First-principles data

When Be3WN4 in Pmn21 is calculated with HSE06, the net magnetic moment μ is 0.00 μ_B/atom.
We ran r²SCAN+U on orthorhombic copper(II) tantalate and found that its net magnetic moment μ is 0.06 μ_B/atom.
When SnIn3O6 in R-3 is calculated with r2SCAN, the net magnetic moment μ is 0.00 μ_B/atom.
We ran r²SCAN+rVV10 on Ga3VSb4 in P-43m and found that its net magnetic moment μ is 0.00 μ_B/atom.
When CaAl2Si2As2 in R-3m is calculated with r2SCAN, the net magnetic moment μ is 0.00 μ_B/atom.
We ran r2SCAN on LiCoCu2 in P-6m2 (remark: the magnetic order is undecided) and found that its net magnetic moment μ is 0.00 μ_B/atom.
When wurtzite mercury(II) sulfide is calculated with r²SCAN+rVV10, the net magnetic moment μ is 0.00 μ_B/atom.
We ran r²SCAN+rVV10 on Nb2CaO4 in Pbcm and found that its net magnetic moment μ is 0.00 μ_B/atom.
When WGaSe3 in P3 is calculated with r²SCAN+rVV10, the net magnetic moment μ is 0.00 μ_B/atom.
We ran r2SCAN on Hf4PbSr3Ge4O20 in C2 and found that its net magnetic moment μ is 0.00 μ_B/atom.
When MoB2Te4 in P-6m2 is calculated with r²SCAN+rVV10, the net magnetic moment μ is 0.00 μ_B/atom.
When BiCs2Sb in P212121 is calculated with r2SCAN, the net magnetic moment μ is 0.00 μ_B/atom.
We ran r²SCAN+U on RbCoMn2O6 in P-31m (remark: the magnetic order is undecided) and found that its net magnetic moment μ is 0.60 μ_B/atom.
We ran HSE06 on Ti4Cu12SiO16 in I23 and found that its net magnetic moment μ is 0.00 μ_B/atom.
We ran HSE06 on Ga3AgAs2S2 in Pmc21 and found that its net magnetic moment μ is 0.00 μ_B/atom.
We ran r2SCAN on NbYB4 in Pmmm and found that its net magnetic moment μ is 0.00 μ_B/atom.
We ran r2SCAN on WTi2Si6 in C222 and found that its net magnetic moment μ is 0.00 μ_B/atom.
When Mo2W2TlNa2O12 in Cm is calculated with r2SCAN (remark: the magnetic order is undecided), the net magnetic moment μ is 0.16 μ_B/atom.
When VHfO3 in Cmcm is calculated with r²SCAN+U, the net magnetic moment μ is 0.00 μ_B/atom.
We ran r2SCAN on Be2Ir2La in I4/mmm and found that its net magnetic moment μ is 0.00 μ_B/atom.
We ran r2SCAN on TaCu2AgSe4 in P-42m and found that its net magnetic moment μ is 0.00 μ_B/atom.
When V7Ti2Ga7O32 in P1 is calculated with r2SCAN, the net magnetic moment μ is 0.00 μ_B/atom.
We ran r2SCAN on NiFeV2Ge2 in P-4m2 and found that its net magnetic moment μ is 0.00 μ_B/atom.
We ran r2SCAN on Al4ZnAs4S in R3m and found that its net magnetic moment μ is 0.00 μ_B/atom.